r2SCAN+rVV10 gives the reaction AlEt3 → AlEt2* + Et* (AlEt3 = triethylaluminium) at a full inhibitor layer of butanethiol (bound by BuSH → C4H9S* + ½ H2; 5.9 per nm²), less one molecule per cell, on bare (110) face of molybdenum (A = 1.54 nm² per cell) (remark: the inhibitors move aside, over an unknown barrier) a transition-state Al–C distance (reacting atoms) of 2.92 Å, a transition-state Al–Mo distance (reacting atoms) of 2.78 Å and a transition-state C–Mo distance (reacting atoms) of 2.25 Å.